1. clean Si(001)-2x1, reaction SiH3CH3(g) → SiH2CH3* + H* (dissociative adsorption) at facing atoms of two dimer rows (bare Si and bare Si), 2.36 nm² cell: r2SCAN+rVV10 (remark: this method missed its lab check on barriers; a lower path may exist; a state with two lone dangling bonds may have a lower, spin-polarized form) activation barrier (from the adsorbed state) 0.04 eV, transition-state energy (relative to the separated reactants) -0.58 eV, reverse barrier 1.57 eV, overall barrier (largest rise from any state to a later one) 0.04 eV
2. the reaction AlH3(N(CH3)3)* → AlH3* + N(CH3)3* on Al/Sc-terminated Al3Sc(111) precovered with 10.3 Sc per nm², 1.16 nm² cell: rev-vdW-DF2 (remark: further bonds break past the saddle) Al-N distance in the transition state (breaking bond) 2.82 Å, magnitude of the transition state's imaginary frequency (rigid slab) 122 cm-1, net Bader charge on the adsorbate in the transition state -1.95 e, zero-point correction to the forward barrier -0.09 eV